At the transition-state theory on optB88-vdW//r2SCAN+rVV10 level, the reaction MoF6 → MoF5* + F* at a full inhibitor layer of ethanol (bound by EtOH + OH* → C2H5O* + H2O; 3.4 per nm²), less one molecule per cell, on amorphous SiO2 with 4.1 OH per nm² (1.45 nm² cell, gas at 10 Pa) (remark: not checked against measurements; a product has no bond to the surface, and might desorb; one patch of a glass that a learned potential made; the product can fall back, so it assumes a further step that takes 1 s; the slab has a lower form; with estimated vibrations) shows a log10(r_net / s⁻¹) per site at 250 °C, competing reactions neglected of -6.7, a log10(r_net / s⁻¹) per site at 400 °C, competing reactions neglected of -7.6 and a log10(r_net / s⁻¹) per site at 550 °C, competing reactions neglected of -8.7.